Formula, Space group, System, Theory, Remark, Result
CdZn5SSe5, Cm, -, DFT (PBEsol), -, shortest distance from S to its first shell of neighbours 2.317 Å; longest distance from S to its first shell of neighbours 2.367 Å
VGaBa2O6, "Fm-3m, cubic", in the unit cell of Ba2GaTaO6, DSH, -, theoretical band gap 3.43 eV
MgS2O6, "R3, rhombohedral", -, SevenNet-0+D3(BJ) (machine-learned potential), -, volume 13.8 Å³/atom
Mg4NbVAs6, Cm, -, DFT (PBEsol), doubtful: it relaxed to a cell whose proportions differ from the given one's by over 8%, volume 22.6 Å³/atom
ZnHgCdTe3, "Pmm2, orthorhombic", -, r2SCAN meta-GGA, -, hole mass (harmonic mean over directions) 0.138 m_e
orthorhombic calcium chloride, "Pnnm, orthorhombic", -, r2SCAN meta-GGA, without LO-TO splitting, top optical phonon 251 cm-1
ZnMo2C, "P-6m2, hexagonal", -, DFT (PBEsol), -, "resistivity times mean free path, ρλ (mean over directions) 16.17 10⁻¹⁶ Ω m²; resistivity times mean free path, ρλ (in the basal plane) 13.25 10⁻¹⁶ Ω m²; resistivity times mean free path, ρλ (along c) 28.90 10⁻¹⁶ Ω m²; Poisson's ratio (Hill average) 0.277; longitudinal speed of sound in a polycrystal 6.500 km/s; transverse speed of sound in a polycrystal 3.612 km/s"
Al5P4Sb, "I-4m2, tetragonal", -, AM05, -, volume 22.1 Å³/atom
TiPtNiZn, I-4m2, -2.25% uniaxial strain along [100], SevenNet-0 (machine-learned potential), -, volume 13.9 Å³/atom
GaCu5, "Cmmm, orthorhombic", -, r2SCAN meta-GGA, without LO-TO splitting, top optical phonon 237 cm-1
TiClI3, "P6_3mc, hexagonal", at p = 1.5 GPa, HSE06+D3, -, theoretical band gap 2.58 eV
BiP3O4F4, "P1, triclinic", -, DFT-LDA, -, theoretical smallest direct gap 3.107 eV
CoRuSc4, "I422, tetragonal", -, PBEsol+DMFT, -, largest lasting moment of a d shell in the paramagnet 0.087 μB; largest instantaneous moment of a d shell 1.431 μB; mass enhancement of the quasiparticles 1.048
Ni4Y2Si2AsP, "Amm2, orthorhombic", -, r2SCAN+rVV10, doubtful: it includes the strain energy of another functional's geometry, energy of formation -0.98 eV/atom
SnPb2STe2, "Cm, monoclinic", -, HSE06 hybrid DFT, -, theoretical band gap 0.60 eV
VTiSi, "P4/nmm, tetragonal", -1% uniaxial deformation along [100], r2SCAN+rVV10, -, density of states within about 0.2 eV of the Fermi level 0.507 states/eV per atom